When YRh2NiB in P4/mmm (-1% uniaxial strain along [100]) is calculated with PET-MAD-S 1.6 (machine-learned potential) (remark: without LO-TO splitting), the highest zone-center phonon is 522 cm-1.
When CdSe in R3m is calculated with hybrid DFT (HSE06) (remark: doubtful: it includes the strain energy of another functional's geometry), the formation energy is -0.77 eV/atom. When CdSe (P63mc) is measured, the formation enthalpy is -32.6 kcal/mol (300 K).
When HfZr2 in P6/mmm (under biaxial strain of -1.5% in the (0001) plane) is calculated with HSE03, the theoretical band gap is 0.00 eV. When unstrained HfZr2 (phase not stated) is measured, the band gap is 0 eV (a metal, no gap).
When Hg2ZnSeTe2 in Imm2 is calculated with DFT (r2SCAN), the longest distance from Se to its first shell of neighbours is 2.704 Å.
We ran PET-MAD-S 1.6 (machine-learned potential) on AgZnGaSe3 in Cm and found that its volume is 24.2 Å³/atom.
When PbCd4Te5 in Imm2 is calculated with WC (remark: doubtful: it includes the strain energy of another functional's geometry), the formation energy is -0.30 eV/atom.
We ran optB88-vdW on WRh2Cu in Fmmm and found that its volume is 14.1 Å³/atom.
We ran DFT-PBEsol on Mg3N2 in R-3c (under uniaxial strain of -1% in the [0001] direction) and found that its energy relative to the unstrained cell is 0.690 meV/atom and its uniaxial stress, positive in tension is -1.754 GPa.